PrMn7O12 (Im-3) / DFT (r2SCAN) / E_form: -2.30 eV per atom